Formula & Space group & System & Theory & Remark & Result \\
\hline
single silver adatom on a bare GaAs(110) surface & - & - & transition-state theory on PBEsol with r2SCAN+rVV10's prefactor & the same calculation in r2SCAN+rVV10 missed its lab check on barriers & adatom hop rate per path along the second-easiest diffusion direction at 25 °C 0.016 s⁻¹; adatom hop rate per path along the second-easiest diffusion direction at 100 °C 9.8 s⁻¹; adatom hop rate per path along the second-easiest diffusion direction at 250 °C 15000 s⁻¹; adatom hop rate per path along the second-easiest diffusion direction at 400 °C 890000 s⁻¹ \\
quartz-type germanium dioxide & - & N–H defect pair ($\mathrm{N_{O}}$–$\mathrm{H_{i}}$), charge 0, atom: O with 2 Ge at 1.76 to 1.77 Å, 2.2 Å from the defect & PBEsol ΔSCF on r2SCAN geometries & such values missed their lab check & O 1s binding energy shift with respect to the pristine bulk 0.14 eV \\
indium zinc oxide (amorphous, 5 In per 1 Zn) & - & H atom (of a hydroxyl; nearest O at 1.007 and 1.57 Å; its O has In at 2.26 Å (which has 6 O), In at 2.30 Å (5 O), In at 2.33 Å (6 O)) at interstitial H (charge +1; as a hydroxyl; nearest metals In at 2.6 Å, In at 2.7 Å, In at 2.8 Å, In at 2.9 Å and In at 3.0 Å) & HSE06 on r2SCAN geometries & such values missed their lab check, which had only other elements; a learned potential made the glass & ²H quadrupole coupling constant C_Q 0.177 MHz; EFG asymmetry parameter η 0.03 \\
a-HfO$_{2}$, initially bare, with O swapped for 2 Cl at 0.8 nm⁻² & - & recoil ejection of Hf from the surface, kick along the outward normal to the Hf atom, which has 5 Hf-O and 1 Hf-Cl bonds to the surface and lies 1.50 Å below the highest atom, 1.19 nm² cell at 0 K, one trajectory after a recoil of 18.69 eV, the departing fragment being the kicked atoms with any ligands that hung on them, less any that have broken away & r2SCAN molecular dynamics & a learned potential made the glass & height gained by the departing fragment at t = 13.25 fs 0.58 angstrom; height gained by the departing fragment at t = 24.26 fs 1.03 angstrom; height gained by the departing fragment at t = 38.77 fs 1.56 angstrom; height gained by the departing fragment at t = 52.04 fs 2.01 angstrom; height gained by the departing fragment at t = 68.91 fs 2.54 angstrom; height gained by the departing fragment at t = 86.86 fs 3.01 angstrom \\
O interstitial defect in the vicinity of the orthorhombic Hf$_{0.5}$Zr$_{0.5}$O$_{2}$(100)/a-SiO$_{2}$ interface & - & 0.8 Å past interface 2 into the amorphous SiO$_{2}$, for q = +2 bound to 1 O + 1 Si, for q = -2 bound to 1 Hf + 2 Si & HISS & one site in one model; shallow levels aren't counted; includes a wider rearrangement of the stack; its rebonding leaves an atom further out short of a bond & favored charge state at E$_{F}$ = E$_{V}$ of orthorhombic Hf$_{0.5}$Zr$_{0.5}$O$_{2}$ 2 e; lowest-formation-energy charge state at the CBM of orthorhombic Hf$_{0.5}$Zr$_{0.5}$O$_{2}$ -2 e \\
amorphous 1:3:6 indium-gallium-zinc oxide & - & O atom (neighbours Ga at 1.83 Å (which has 4 O), Zn at 1.98 Å (4 O), Zn at 2.02 Å (4 O), Zn at 2.27 Å (4 O); 2.4 Å from the defect) at interstitial H (charge -1; as H on metal; nearest metals Zn at 1.7 Å, Zn at 1.8 Å, Zn at 1.9 Å, Zn at 2.4 Å and Ga at 3.1 Å) & r2SCAN meta-GGA & not checked against measurements; a learned potential made the glass; usually not the lowest form at this charge; includes a lasting rearrangement of the glass; without the cell's charged background, about 0.2 eV higher per unit of positive charge; with the core hole its sign may differ & initial-state O 1s core-level binding energy shift relative to the O average in the defect-free film -0.11 eV; initial-state O 1s core-level binding energy shift relative to the same atom in the defect-free structure -0.57 eV \\
wurtzite Al0.67Sc0.33N with Zn on 8.33% of the cation sites and O on 8.33% of the anion sites & - & stress-free, one quasi-random Al28Sc16Zn4N44O4 cell, lowest unconstrained path found for polarization reversal in 48 formula units & r2SCAN+rVV10 & - & average volume per cation in the transition-state structure 23.04 Å3; lattice parameter ratio c/a of the transition-state structure 1.447; calculated energy band gap (at the transition state) 2.56 eV \\
polar orthorhombic (Pca21) HfO$_{2}$ with Sc on 12.5% of the cation sites and compensating vacancies on 3.12% of the O sites & - & (001) thin film under 0% epitaxial strain, equal biaxial, one Hf$_{28}$Sc$_{4}$O$_{62}$ SQS supercell, single-domain, Cartesian 1 along the longest lattice vector of the polar cell, 3 along +P with fluorite as the zero of polarization & DFT-LDA & not checked against measurements & piezoelectric stress constant e33 -0.95 C m⁻²; piezoelectric stress constant e31 -0.38 C m⁻²; piezoelectric stress constant e32 -0.94 C m⁻²; piezoelectric stress constant e15 0.06 C m⁻²; piezoelectric stress constant e24 0.66 C m⁻² \\
rutile (titanium dioxide) & - & Ag replacing Ti (AgTi), charge -2, spin 1/2, about C2h symmetry, nucleus: Ti with 6 O at 1.81 to 2.03 Å, 2.95 Å from the atom with the most spin, mean of 2 alike & PBEsol on HSE06 geometries & not checked against measurements & C$_{Q}$(⁴⁷Ti) 28.6 MHz \\
clean Ru(0001) & - & C atom (bonded to 2 H and 2 C) of intact adsorbed Si(nPr)(OMe)3, θ = 0.63 nm⁻² & PBEsol ΔSCF on r2SCAN+rVV10 geometries & not checked against measurements & core-level C 1s binding-energy shift (relative to C bonded to 2 H and 2 C in gaseous Si(nPr)(OMe)3, after adding the adsorbate-free surface's work function) -0.68 eV \\
gaseous Mg(NEtMe)2⁻ & - & doublet, anion of: bis(ethylmethylamido)magnesium & ωB97X-D3(BJ) & - & ZPE 5.918 eV \\
alpha-alumina & - & Ge–vacancy defect pair (GeAl–VO), total magnetic moment 0 μB for q = +3 and 1 μB for q = +2, metastable configuration at q = +3 & HISS & one charge is never the lowest (negative U); the pair isn't bound at some charges; such barriers missed their lab check, and real ones can be far lower & classical hole capture barrier at charge +2 from the configuration coordinate diagram 0.21 eV; Marcus barrier for hole capture in charge state +2 0.17 eV \\
isolated Cu adatom on Al(111) with 25% Zr in the top layer & - & - & DFT (PBEsol) & not checked against measurements; the adatom is metastable, as it's lower once it enters or rearranges the surface; the added element's arrangement is assumed & adatom migration barrier for hopping in the most favourable direction 0.098 eV \\
Si (silicon) & - & In–Ni defect pair ($\mathrm{In_{Si}}$–$\mathrm{Ni_{i}}$), charge 0, spin 1/2, about Cs symmetry, nucleus: Si with 1 Ni at 2.27 Å and 4 Si at 2.34 to 2.45 Å, 2.27 Å from the atom with the most spin & HSE06 hybrid DFT & - & atomic spin population (Voronoi partitioning) 0.065 electrons; site-projected net spin of s character (PAW sphere) 0.002 electrons; spin-up minus spin-down p occupation in the atom's PAW sphere 0.030 electrons; integrated d spin density inside the atomic PAW sphere -0.002 electrons \\
gas-phase reaction between GaF$_{3}$ and GeH$_{3}$ yielding GaF$_{2}$ and GeH$_{3}$F by abstraction & - & - & transition-state theory with Eckart tunneling on CCSD(T)//ωB97X-D3(BJ) & this method's rates of abstraction were about tenfold off measurements; overstated, as the saddle lies below the reactants; its basis overbinds saddles with such heavy atoms, so the barrier is probably too low & log10 of the high-pressure-limit rate constant (cm³ molecule⁻¹ s⁻¹) at 100 °C -13.3; log10 of the high-pressure-limit rate constant (cm³ molecule⁻¹ s⁻¹) at 200 °C -13.2; log10 of the high-pressure-limit rate constant (cm³ molecule⁻¹ s⁻¹) at 300 °C -13.2; log10 of the high-pressure-limit rate constant (cm³ molecule⁻¹ s⁻¹) at 400 °C -13.1 \\
bare (10$\bar{1}$0) facet of AlN & - & band of the C-H stretch of CH3 bonded to N (the 2nd highest in wavenumber of 6 such; 2 modes per cell) at the reacting site after the step Hf(NMe2)4 → Hf(NMe2)3* + NMe2*, cell covering 0.9 square nanometres & rev-vdW-DF2 & the product may have lower forms & mean bond length ⟨r⟩ of the stretching bonds 1.095 angstrom \\
c-indium oxide & - & Gd replacing In (GdIn), Wyckoff position 24d, coordinated by 6 O at an average distance of 2.19 Å & HSE06 hybrid DFT & - & nearest-neighbour Gd–O distance, charge state 0 2.23 angstrom; off-center displacement of Gd (charge state 0) 0.01 angstrom \\
Al$_{3}$Ir & P6$_{3}$/mmc & freestanding 0.63-nm-diameter nanowire oriented along the [0001] direction, 16 atoms per unit cell, composition Al$_{12}$Ir$_{4}$ & PBEsol on rescaled r2SCAN geometries & partly reconstructed from the ideal cut & smearing-broadened DOS(E$_{F}$) for an in-gap Fermi level 0.305 states/(eV atom) \\
WN (tungsten mononitride) & Pm$\bar{3}$m & solute V atoms, chemical-potential range limited by precipitation of the pure elements or by vacancies forming spontaneously, without other compounds as competing phases & PBEsol on r2SCAN geometries & not checked against measurements; this route is in doubt & equilibrium activation energy for diffusion by the interstitial mechanism, relative to its most stable site (W-rich limit) 6.69 eV; equilibrium activation energy for diffusion by the interstitial mechanism, relative to its most stable site (N-rich limit) 6.69 eV \\
free-standing ZrO$_{2}$ slab (parent phase: polar orthorhombic Pca21, orientation: (101), cation layers: 8) & - & P along c, 1 F⁻ added to the P+ surface and 1 H⁺ to the P− surface per 37 Å² & r2SCAN+rVV10 & not checked against measurements; the bare film is only metastable; sensitive to the arrangement of H & Δ(E$_{vac}$ − E$_{VBM}$) relative to the bare film (bulk VBM, mean of the two faces) -0.26 eV \\
gallium zinc oxide (amorphous, 2 Ga per 1 Zn) & - & Ga atom (with a share of the trapped electrons; neighbours O at 1.86, 1.88 and 2.03 Å; nearest metal Ga at 2.72 Å; 1.51 Å from the defect) at an O vacancy (charge 0; the missing O was bonded to 2 Ga and 1 Zn; nearest metals Ga at 1.5 Å, Ga at 1.7 Å, Zn at 2.6 Å, Zn at 3.2 Å and Ga at 3.6 Å) & r2SCAN meta-GGA & not checked against measurements; a learned potential made the glass; with the core hole its sign may differ & initial-state Ga 1s core-level binding energy shift relative to the Ga average in the defect-free film 0.40 eV; initial-state Ga 1s core-level binding energy shift relative to the same atom in the defect-free structure 0.31 eV \\
gaseous Cr(CO)5(PF3) & - & name: pentacarbonyl(trifluorophosphine)chromium & binary-encounter-Bethe (BEB) theory on Hartree-Fock orbitals with an ωB97M-V threshold & not checked against measurements; its ionization threshold is unsure & total electron-impact ionization cross section at the peak 20.2 Å²; position of the maximum in the electron ionisation cross-section 106 eV \\
amorphous Ga-Zn oxide (Ga:Zn = 1:2) & - & Zn atom (bonded to 4 O; 2.66 Å from the defect) at interstitial H (charge -1; as a hydroxyl; nearest metals Ga at 2.5 Å, Zn at 2.6 Å, Zn at 2.7 Å, Zn at 2.8 Å and Ga at 2.8 Å) & r2SCAN meta-GGA & such values missed their lab check; a learned potential made the glass; metals trap two of the electrons, and in HSE06 such forms are almost never as stable as charge +1 & ⁶⁷Zn quadrupole coupling C_Q (eQV_zz/h) 15.7 MHz; EFG asymmetry parameter η 0.29 \\
indium zinc oxide (amorphous, 1 In per 2 Zn) & - & O atom (neighbours Zn at 1.89 Å (which has 3 O), Zn at 2.07 Å (4 O), In at 2.29 Å (6 O), In at 2.32 Å (5 O); 2.3 Å from the defect) at an O vacancy (charge 0; the missing O was bonded to 5 Zn; nearest metals Zn at 1.7 Å, Zn at 1.8 Å, Zn at 2.0 Å, Zn at 2.1 Å and Zn at 2.5 Å) & r2SCAN with half a core hole & such values missed their lab check; a learned potential made the glass; it may ionize in a larger cell & O K-edge XAS onset shift vs. the same atom in the defect-free structure -0.19 eV; O K-edge absorption centroid shift relative to the same atom without the defect -0.14 eV \\